Simulation summary

| formula | case | functional | remark | activation barrier (from the adsorbed state) [eV] | transition-state energy (relative to the separated reactants) [eV] |
|---|---|---|---|---|---|
| hydroxylated α-quartz SiO2(0001) with 9.7 geminal silanols per nm² | etch step (*O)2SiF2 + HF(g) + NH3(g) → (*O)SiF3 + *OH + NH3(g) (HF breaking the Si-O back bond, with NH3 as the proton's relay), 1.44 nm² surface cell | HSE06-D3(BJ)//r2SCAN+rVV10 | r2SCAN+rVV10 missed its lab check on barriers; a barrierless path may exist; a higher saddle may lie on the way; the saddle covers only a later part of the step | 1.19 | -0.30 |